DFT results

Formula; Symmetry; Method; E_f [eV per atom]
La2GeI2; R-3m; DFT (r2SCAN); -1.51